First-principles data

Calculations on Sr-deficient perovskite SrTiO$_{3}$ with 1 Sr-site vacancy and 2 Sr-site Gd per 4 f.u. (lowest arrangement found, stress-free, space group Pm, pseudocubic axes a ≤ b ≤ c) with PBEsol on r2SCAN+rVV10 geometries (remark: not checked against measurements) yield a mean Born effective charge Z*$_{aa}$ of Gd of 4.08 e, a mean gadolinium dynamical effective charge along the b axis of 4.05 e, a mean Gd Born charge Z* parallel to the c axis of 3.68 e, a mean Born effective charge Z*$_{aa}$ of Sr of 2.33 e, a mean strontium dynamical effective charge along the b axis of 2.58 e and a mean Sr Born charge Z* parallel to the c axis of 2.63 e.